formula; symmetry; theory; energy of mixing from Li4InVO6 and Na4InVO6 in the Cm structure [meV/atom]
triclinic VInLi3NaO6; P1, triclinic; GGA-PBEsol; -12.43